First-principles data

Within DD-r2SCANH, Ga2AlBN4 in P-42m (+0.75% biaxial strain in the (001) plane) is found to have a computed direct band gap of 4.703 eV.
Within HSE, orthorhombic In$_{3}$BP$_{3}$Sb in Amm2, #38 is found to have a computed direct band gap of 0.951 eV.